crystal	theory	remark	result
hexagonal ThNi2(10-10)/rhombohedral RbNdSe2(10-11) stack	r²SCAN+rVV10	-	shortest distance across 2.33 Å; interface dipole 2.13 eV
Rh(111)/Li3PO4(110)	r²SCAN+rVV10 with HSE06 band edges	-	electron barrier 4.64 eV
MoNi4 on GaN(000-1)	r²SCAN with HSE06 band edges	this method failed its lab check	electron barrier 0.93 eV; hole barrier 2.22 eV
ScAg on a β-Ga2O3(001) substrate	r²SCAN	-	interface energy -3.77 J/m²